First-principles data

PBEsol run on orthorhombic AuCu4Sn3 (Pmm2, #25) finished: DOS near E_F (about ±0.4 eV) = 0.392 states/eV per atom
BEEF-vdW run on monoclinic LuSc2S4 (C2/m, #12) finished: DOS near E_F (about ±0.4 eV) = 0.340 states/eV per atom
r2SCAN run on orthorhombic Pd8NiPt (Cmmm, #65) finished: DOS near E_F (about ±0.4 eV) = 1.299 states/eV per atom, electron spin polarization in an energy window around E_F = -37.17 %, highest spin magnetic moment among all atomic sites = 1.143 μ_B
r2SCAN run on tetragonal CoRh3Sn8 (P422, #89) finished: DOS near E_F (about ±0.4 eV) = 0.407 states/eV per atom
HISS run on hexagonal TaMoC2 (P-6, #174), in the TaNbC2 lattice finished: DOS near E_F (about ±0.4 eV) = 0.276 states/eV per atom
TM run on hexagonal CaNbB4 (P6/mmm, #191) finished: DOS near E_F (about ±0.4 eV) = 0.281 states/eV per atom
vdW-DF3-opt2 run on La4NiPt3Si4 (C2) finished: DOS near E_F (about ±0.4 eV) = 0.699 states/eV per atom
r2SCAN run on MoIr3 (Pm-3m) finished: DOS near E_F (about ±0.4 eV) = 0.782 states/eV per atom, isotropic shear modulus μ (Hill approximation) = 225.3 GPa, Young's modulus (Voigt–Reuss–Hill average) = 559.8 GPa, c11 = 602.0 GPa, c12 = 241.8 GPa, c44 = 261.8 GPa
r2SCAN+SOC run on tetragonal ZrTi2CdIn2 (I4/mmm, #139) finished: DOS near E_F (about ±0.4 eV) = 0.823 states/eV per atom
PBEsol run on tetragonal LaPbO (P4/nmm, #129) (remark: doubtful) finished: DOS near E_F (about ±0.4 eV) = 0.297 states/eV per atom
HSE06 run on tetragonal TbCo2Si2 (I4/mmm, #139) finished: DOS near E_F (about ±0.4 eV) = 0.253 states/eV per atom, electron spin polarization in an energy window around E_F = 4.02 %, highest spin magnetic moment among all atomic sites = 6.054 μ_B
mBEEF run on tetragonal FeCo2AlC (P4/mmm, #123) finished: DOS near E_F (about ±0.4 eV) = 0.520 states/eV per atom, electron spin polarization in an energy window around E_F = -22.48 %, highest spin magnetic moment among all atomic sites = 2.094 μ_B
HSE06 run on tetragonal LuIn (P4/mmm, #123) finished: DOS near E_F (about ±0.4 eV) = 0.578 states/eV per atom, max. Γ phonon freq. (computed cell) = 145.4 1/cm
BEEF-vdW run on tetragonal Ta2VCu (P4_2/mmc, #131) finished: DOS near E_F (about ±0.4 eV) = 1.204 states/eV per atom, electron spin polarization in an energy window around E_F = 6.17 %, highest spin magnetic moment among all atomic sites = 0.552 μ_B
PBEsol run on tetragonal Rh3CuAl2 (P4/mmm, #123) finished: DOS near E_F (about ±0.4 eV) = 0.620 states/eV per atom
HSE06 run on rock-salt InAs (Fm-3m) finished: DOS near E_F (about ±0.4 eV) = 0.463 states/eV per atom